Calculated properties

With PBEsol + Boltzmann transport with electron-phonon scattering, we obtain for MoSi2-type Zr₂Pd (remark: the same calculation in r2SCAN missed its lab check on Hall coefficients for a constant mean free path) an ordinary Hall coefficient for B ∥ a and ω_cτ ≪ 1 at 295 K (R_H < 0 for electrons) of 2.69 ×10⁻¹⁰ m³/C, a low-field ordinary Hall coefficient R_H at 295 K for B ∥ c of -2.85 ×10⁻¹⁰ m³/C, a low-field ordinary Hall constant at 295 K, averaged over field directions (positive if hole-like) of 0.841 ×10⁻¹⁰ m³/C and a phonon-limited μ_H at 295 K (from directional averages) of 4.2 cm² V⁻¹ s⁻¹. With LAK + Boltzmann transport with a constant mean free path, we obtain for Hf2Si (space group I4/mcm) (r2SCAN structure) (remark: the same calculation in r2SCAN missed its lab check; a component's sign depends on the scattering that is assumed; so anisotropic that a polycrystal's value can lie far from the mean) an ordinary Hall coefficient for B ∥ a and ω_cτ ≪ 1 at 295 K (R_H < 0 for electrons) of -2.00 ×10⁻¹⁰ m³/C, a low-field ordinary Hall coefficient R_H at 295 K for B ∥ c of 17.9 ×10⁻¹⁰ m³/C and a low-field ordinary Hall constant at 295 K, averaged over field directions (positive if hole-like) of 4.63 ×10⁻¹⁰ m³/C. With r2SCAN with spin–orbit coupling + Boltzmann transport with a constant mean free path, we obtain for Zr₂Al₄C₅ (space group R-3m) (r2SCAN lattice parameters and atomic positions) (remark: the same calculation in r2SCAN missed its lab check; so anisotropic that a polycrystal's value can lie far from the mean) an ordinary Hall coefficient for B ∥ a and ω_cτ ≪ 1 at 295 K (R_H < 0 for electrons) of 15.7 ×10⁻¹⁰ m³/C, a low-field ordinary Hall coefficient R_H at 295 K for B ∥ c of -2.96 ×10⁻¹⁰ m³/C and a low-field ordinary Hall constant at 295 K, averaged over field directions (positive if hole-like) of 9.51 ×10⁻¹⁰ m³/C. Calculations on BaOs₄Sb₁₂ skutterudite (r2SCAN lattice parameters and atomic positions) with HSE06 + Boltzmann transport with a constant relaxation time (remark: the same calculation in r2SCAN missed its lab check on Hall coefficients for a constant mean free path) yield an ordinary low-field Hall coefficient R_H at 295 K (negative for electrons) of 4.62 ×10⁻¹⁰ m³/C. With r2SCAN with spin–orbit coupling + Boltzmann transport with a constant relaxation time, we obtain for Tl₂PdSe₂ (space group Pbam) (r2SCAN-optimized geometry with lattice parameters c < a < b) (remark: the same calculation in r2SCAN missed its lab check on Hall coefficients for a constant mean free path; without dispersion, so weakly bound layers or chains may lie too far apart; its Fermi surface is small, so slight doping could change this greatly; it has a gap, or nearly one, in some functional, so may be no metal; so anisotropic that a polycrystal's value can lie far from the mean) an ordinary Hall coefficient for B ∥ a and ω_cτ ≪ 1 at 295 K (R_H < 0 for electrons) of -161 ×10⁻¹⁰ m³/C, an ordinary R_H at 295 K (H ∥ b, low-field limit, negative if electron-like) of -699 ×10⁻¹⁰ m³/C, a low-field ordinary Hall coefficient R_H at 295 K for B ∥ c of -165 ×10⁻¹⁰ m³/C and a low-field ordinary Hall constant at 295 K, averaged over field directions (positive if hole-like) of -342 ×10⁻¹⁰ m³/C. Calculations on Y₂Ni₂In (space group P4/mbm) (r2SCAN lattice parameters and atomic positions) with PBEsol + Boltzmann transport with a constant mean free path (remark: the same calculation in r2SCAN missed its lab check; a component's sign depends on the scattering that is assumed) yield an ordinary Hall coefficient for B ∥ a and ω_cτ ≪ 1 at 295 K (R_H < 0 for electrons) of 0.756 ×10⁻¹⁰ m³/C, a low-field ordinary Hall coefficient R_H at 295 K for B ∥ c of -3.38 ×10⁻¹⁰ m³/C and a low-field ordinary Hall constant at 295 K, averaged over field directions (positive if hole-like) of -0.624 ×10⁻¹⁰ m³/C. Calculations on Rb₂SbBr₆ (space group Fm-3m) (r2SCAN lattice parameters and atomic positions) with LAK + Boltzmann transport with a constant mean free path (remark: the same calculation in r2SCAN missed its lab check; without dispersion, so weakly bound layers or chains may lie too far apart) yield an ordinary low-field Hall coefficient R_H at 295 K (negative for electrons) of -6.06 ×10⁻¹⁰ m³/C. With HSE06 + Boltzmann transport with a constant mean free path, we obtain for Lu₅Ge₃C (space group P6₃/mcm) (r2SCAN lattice parameters and atomic positions) (remark: the same calculation in r2SCAN missed its lab check; so anisotropic that a polycrystal's value can lie far from the mean) an ordinary Hall coefficient for B ∥ a and ω_cτ ≪ 1 at 295 K (R_H < 0 for electrons) of 10.5 ×10⁻¹⁰ m³/C, a low-field ordinary Hall coefficient R_H at 295 K for B ∥ c of -15.4 ×10⁻¹⁰ m³/C and a low-field ordinary Hall constant at 295 K, averaged over field directions (positive if hole-like) of 1.87 ×10⁻¹⁰ m³/C. With LAK + Boltzmann transport with a constant mean free path, we obtain for LiGe (space group I4₁/amd) (r2SCAN lattice parameters and atomic positions) (remark: the same calculation in r2SCAN missed its lab check) an ordinary Hall coefficient for B ∥ a and ω_cτ ≪ 1 at 295 K (R_H < 0 for electrons) of 5.46 ×10⁻¹⁰ m³/C, a low-field ordinary Hall coefficient R_H at 295 K for B ∥ c of 0.898 ×10⁻¹⁰ m³/C and a low-field ordinary Hall constant at 295 K, averaged over field directions (positive if hole-like) of 3.94 ×10⁻¹⁰ m³/C. With PBEsol + Boltzmann transport with a constant relaxation time, we obtain for ZrNbP (space group Pnma) (r2SCAN structure, axes b < a < c) (remark: the same calculation in r2SCAN missed its lab check on Hall coefficients for a constant mean free path) an ordinary Hall coefficient for B ∥ a and ω_cτ ≪ 1 at 295 K (R_H < 0 for electrons) of -2.68 ×10⁻¹⁰ m³/C, an ordinary R_H at 295 K (H ∥ b, low-field limit, negative if electron-like) of -6.71 ×10⁻¹⁰ m³/C, a low-field ordinary Hall coefficient R_H at 295 K for B ∥ c of -7.35 ×10⁻¹⁰ m³/C and a low-field ordinary Hall constant at 295 K, averaged over field directions (positive if hole-like) of -5.58 ×10⁻¹⁰ m³/C. Calculations on eta2-CuAl (space group C2/m) (axes b < c < a) with r2SCAN + Boltzmann transport with electron-phonon scattering (remark: this method missed its lab check on Hall coefficients for a constant mean free path) yield a low-field ordinary Hall constant at 295 K, averaged over field directions (positive if hole-like) of 0.746 ×10⁻¹⁰ m³/C and a phonon-limited μ_H at 295 K (from directional averages) of 16 cm² V⁻¹ s⁻¹. With PBEsol + Boltzmann transport with a constant mean free path, we obtain for CsCl-type HfOs (r2SCAN lattice parameters and atomic positions) (remark: the same calculation in r2SCAN missed its lab check) an ordinary low-field Hall coefficient R_H at 295 K (negative for electrons) of 4.56 ×10⁻¹⁰ m³/C. Calculations on B2 LuMg (space group Pm-3m) (r2SCAN lattice parameters and atomic positions) with r2SCAN with spin–orbit coupling + Boltzmann transport with a constant relaxation time (remark: the same calculation in r2SCAN missed its lab check on Hall coefficients for a constant mean free path; the mean Hall coefficient's sign depends on the scattering that is assumed) yield an ordinary low-field Hall coefficient R_H at 295 K (negative for electrons) of -0.544 ×10⁻¹⁰ m³/C. With r2SCAN + Boltzmann transport with a constant relaxation time, we obtain for C15 Laves phase BaPd2 (space group Fd-3m) (r2SCAN structure) (remark: this method missed its lab check on Hall coefficients for a constant mean free path; the mean Hall coefficient's sign depends on the scattering that is assumed) an ordinary low-field Hall coefficient R_H at 295 K (negative for electrons) of 15.7 ×10⁻¹⁰ m³/C. Calculations on cubic CuSe₂ (r2SCAN lattice parameters and atomic positions) with LAK + Boltzmann transport with a constant mean free path (remark: the same calculation in r2SCAN missed its lab check) yield an ordinary low-field Hall coefficient R_H at 295 K (negative for electrons) of 2.09 ×10⁻¹⁰ m³/C. Calculations on LaNi₂Ge₂ (space group I4/mmm) (r2SCAN lattice parameters and atomic positions) with PBEsol + Boltzmann transport with a constant mean free path (remark: the same calculation in r2SCAN missed its lab check) yield an ordinary Hall coefficient for B ∥ a and ω_cτ ≪ 1 at 295 K (R_H < 0 for electrons) of 2.15 ×10⁻¹⁰ m³/C, a low-field ordinary Hall coefficient R_H at 295 K for B ∥ c of -0.265 ×10⁻¹⁰ m³/C and a low-field ordinary Hall constant at 295 K, averaged over field directions (positive if hole-like) of 1.35 ×10⁻¹⁰ m³/C. Calculations on C14 MoBe2 (space group P63/mmc) (r2SCAN structure) with r2SCAN + Boltzmann transport with a constant mean free path (remark: this method missed its lab check; the mean Hall coefficient's sign depends on the scattering that is assumed) yield an ordinary Hall coefficient for B ∥ a and ω_cτ ≪ 1 at 295 K (R_H < 0 for electrons) of 0.968 ×10⁻¹⁰ m³/C, a low-field ordinary Hall coefficient R_H at 295 K for B ∥ c of 4.50 ×10⁻¹⁰ m³/C and a low-field ordinary Hall constant at 295 K, averaged over field directions (positive if hole-like) of 2.15 ×10⁻¹⁰ m³/C. Calculations on CaAuCd (space group Pnma) (at the r2SCAN equilibrium geometry, lattice constants ordered b < a < c) with HSE06 + Boltzmann transport with a constant relaxation time (remark: the same calculation in r2SCAN missed its lab check on Hall coefficients for a constant mean free path; a component's sign depends on the scattering that is assumed) yield an ordinary Hall coefficient for B ∥ a and ω_cτ ≪ 1 at 295 K (R_H < 0 for electrons) of 3.54 ×10⁻¹⁰ m³/C, an ordinary R_H at 295 K (H ∥ b, low-field limit, negative if electron-like) of -1.95 ×10⁻¹⁰ m³/C, a low-field ordinary Hall coefficient R_H at 295 K for B ∥ c of -0.058 ×10⁻¹⁰ m³/C and a low-field ordinary Hall constant at 295 K, averaged over field directions (positive if hole-like) of 0.510 ×10⁻¹⁰ m³/C. With HSE06 + Boltzmann transport with a constant relaxation time, we obtain for KCu₄S₃ (space group P4/mmm) (r2SCAN lattice parameters and atomic positions) (remark: the same calculation in r2SCAN missed its lab check on Hall coefficients for a constant mean free path; so anisotropic that a polycrystal's value can lie far from the mean) an ordinary Hall coefficient for B ∥ a and ω_cτ ≪ 1 at 295 K (R_H < 0 for electrons) of 9.66 ×10⁻¹⁰ m³/C, a low-field ordinary Hall coefficient R_H at 295 K for B ∥ c of 4.55 ×10⁻¹⁰ m³/C and a low-field ordinary Hall constant at 295 K, averaged over field directions (positive if hole-like) of 7.96 ×10⁻¹⁰ m³/C. Calculations on AuBe5-type LuCu₅ (r2SCAN lattice parameters and atomic positions) with LAK + Boltzmann transport with a constant relaxation time (remark: the same calculation in r2SCAN missed its lab check on Hall coefficients for a constant mean free path) yield an ordinary low-field Hall coefficient R_H at 295 K (negative for electrons) of 2.20 ×10⁻¹⁰ m³/C. With r2SCAN with spin–orbit coupling + Boltzmann transport with a constant relaxation time, we obtain for PdHg (space group P2₁3) (r2SCAN lattice parameters and atomic positions) (remark: the same calculation in r2SCAN missed its lab check on Hall coefficients for a constant mean free path) an ordinary low-field Hall coefficient R_H at 295 K (negative for electrons) of -0.887 ×10⁻¹⁰ m³/C. Calculations on δ-Ga (space group R-3m) (r2SCAN lattice parameters and atomic positions) with LAK + Boltzmann transport with a constant relaxation time (remark: the same calculation in r2SCAN missed its lab check on Hall coefficients for a constant mean free path; the mean Hall coefficient's sign depends on the scattering that is assumed) yield an ordinary Hall coefficient for B ∥ a and ω_cτ ≪ 1 at 295 K (R_H < 0 for electrons) of 0.190 ×10⁻¹⁰ m³/C, a low-field ordinary Hall coefficient R_H at 295 K for B ∥ c of 1.68 ×10⁻¹⁰ m³/C and a low-field ordinary Hall constant at 295 K, averaged over field directions (positive if hole-like) of 0.688 ×10⁻¹⁰ m³/C. Calculations on NbNiAs (space group Pnma) (at the r2SCAN equilibrium geometry, lattice constants ordered b < a < c) with r2SCAN + Boltzmann transport with a constant relaxation time (remark: this method missed its lab check on Hall coefficients for a constant mean free path) yield an ordinary Hall coefficient for B ∥ a and ω_cτ ≪ 1 at 295 K (R_H < 0 for electrons) of 13.4 ×10⁻¹⁰ m³/C, an ordinary R_H at 295 K (H ∥ b, low-field limit, negative if electron-like) of 29.7 ×10⁻¹⁰ m³/C, a low-field ordinary Hall coefficient R_H at 295 K for B ∥ c of -21.5 ×10⁻¹⁰ m³/C and a low-field ordinary Hall constant at 295 K, averaged over field directions (positive if hole-like) of 7.17 ×10⁻¹⁰ m³/C. With PBEsol + Boltzmann transport with a constant mean free path, we obtain for La3RuI3 (space group P21/m) (r2SCAN structure, axes b < a < c) (remark: the same calculation in r2SCAN missed its lab check; without dispersion, so weakly bound layers or chains may lie too far apart; its Fermi surface is small, so slight doping could change this greatly; it has a gap, or nearly one, in some functional, so may be no metal; so anisotropic that a polycrystal's value can lie far from the mean) a low-field ordinary Hall constant at 295 K, averaged over field directions (positive if hole-like) of 289 ×10⁻¹⁰ m³/C. Calculations on Ti₂InC MAX phase with r2SCAN + Boltzmann transport with electron-phonon scattering (remark: this method missed its lab check on Hall coefficients for a constant mean free path; so anisotropic that a polycrystal's value can lie far from the mean) yield an ordinary Hall coefficient for B ∥ a and ω_cτ ≪ 1 at 295 K (R_H < 0 for electrons) of -2.62 ×10⁻¹⁰ m³/C, a low-field ordinary Hall coefficient R_H at 295 K for B ∥ c of 1.39 ×10⁻¹⁰ m³/C, a low-field ordinary Hall constant at 295 K, averaged over field directions (positive if hole-like) of -1.28 ×10⁻¹⁰ m³/C and a phonon-limited μ_H at 295 K (from directional averages) of 11 cm² V⁻¹ s⁻¹. With HSE06 + Boltzmann transport with a constant mean free path, we obtain for Pd₃Pb₂As (space group Cmc2₁) (crystal structure from r²SCAN, lattice constants ordered c < b < a) (remark: the same calculation in r2SCAN missed its lab check) an ordinary Hall coefficient for B ∥ a and ω_cτ ≪ 1 at 295 K (R_H < 0 for electrons) of -5.73 ×10⁻¹⁰ m³/C, an ordinary R_H at 295 K (H ∥ b, low-field limit, negative if electron-like) of -3.83 ×10⁻¹⁰ m³/C, a low-field ordinary Hall coefficient R_H at 295 K for B ∥ c of -5.52 ×10⁻¹⁰ m³/C and a low-field ordinary Hall constant at 295 K, averaged over field directions (positive if hole-like) of -5.03 ×10⁻¹⁰ m³/C. With PBEsol + Boltzmann transport with a constant relaxation time, we obtain for Hf5NiSn3 (space group P63/mcm) (r2SCAN structure) (remark: the same calculation in r2SCAN missed its lab check on Hall coefficients for a constant mean free path; a component's sign depends on the scattering that is assumed; so anisotropic that a polycrystal's value can lie far from the mean) an ordinary Hall coefficient for B ∥ a and ω_cτ ≪ 1 at 295 K (R_H < 0 for electrons) of -1.69 ×10⁻¹⁰ m³/C, a low-field ordinary Hall coefficient R_H at 295 K for B ∥ c of -6.54 ×10⁻¹⁰ m³/C and a low-field ordinary Hall constant at 295 K, averaged over field directions (positive if hole-like) of -3.30 ×10⁻¹⁰ m³/C. With r2SCAN with spin–orbit coupling + Boltzmann transport with a constant relaxation time, we obtain for Rb₂Zn₅Sb₄ (space group Cmcm) (at the r2SCAN equilibrium geometry, lattice constants ordered b < a < c) (remark: the same calculation in r2SCAN missed its lab check on Hall coefficients for a constant mean free path; without dispersion, so weakly bound layers or chains may lie too far apart; its Fermi surface is small, so slight doping could change this greatly; it has a gap, or nearly one, in some functional, so may be no metal; a component's sign depends on the scattering that is assumed; so anisotropic that a polycrystal's value can lie far from the mean) an ordinary Hall coefficient for B ∥ a and ω_cτ ≪ 1 at 295 K (R_H < 0 for electrons) of -577 ×10⁻¹⁰ m³/C, an ordinary R_H at 295 K (H ∥ b, low-field limit, negative if electron-like) of -631 ×10⁻¹⁰ m³/C, a low-field ordinary Hall coefficient R_H at 295 K for B ∥ c of -427 ×10⁻¹⁰ m³/C and a low-field ordinary Hall constant at 295 K, averaged over field directions (positive if hole-like) of -545 ×10⁻¹⁰ m³/C. With HSE06 + Boltzmann transport with a constant mean free path, we obtain for Ru₃Sn₇ (space group Im-3m) (r2SCAN lattice parameters and atomic positions) (remark: the same calculation in r2SCAN missed its lab check) an ordinary low-field Hall coefficient R_H at 295 K (negative for electrons) of 9.44 ×10⁻¹⁰ m³/C. Calculations on Pt5Al3 (space group Pbam) (r2SCAN structure, axes c < a < b) with r2SCAN with spin–orbit coupling + Boltzmann transport with a constant relaxation time (remark: the same calculation in r2SCAN missed its lab check on Hall coefficients for a constant mean free path) yield an ordinary Hall coefficient for B ∥ a and ω_cτ ≪ 1 at 295 K (R_H < 0 for electrons) of -8.20 ×10⁻¹⁰ m³/C, an ordinary R_H at 295 K (H ∥ b, low-field limit, negative if electron-like) of -1.56 ×10⁻¹⁰ m³/C, a low-field ordinary Hall coefficient R_H at 295 K for B ∥ c of -0.271 ×10⁻¹⁰ m³/C and a low-field ordinary Hall constant at 295 K, averaged over field directions (positive if hole-like) of -3.35 ×10⁻¹⁰ m³/C. Calculations on Pd3Pb (space group Pm-3m) (r2SCAN structure) with r2SCAN + Boltzmann transport with a constant mean free path (remark: this method missed its lab check) yield an ordinary low-field Hall coefficient R_H at 295 K (negative for electrons) of 61.1 ×10⁻¹⁰ m³/C. Calculations on CoPdP (space group P4/nmm) with r2SCAN + Boltzmann transport with electron-phonon scattering (remark: this method missed its lab check on Hall coefficients for a constant mean free path; may not be converged) yield an ordinary Hall coefficient for B ∥ a and ω_cτ ≪ 1 at 295 K (R_H < 0 for electrons) of -2.86 ×10⁻¹⁰ m³/C, a low-field ordinary Hall coefficient R_H at 295 K for B ∥ c of -6.08 ×10⁻¹⁰ m³/C, a low-field ordinary Hall constant at 295 K, averaged over field directions (positive if hole-like) of -3.94 ×10⁻¹⁰ m³/C and a phonon-limited μ_H at 295 K (from directional averages) of 17 cm² V⁻¹ s⁻¹.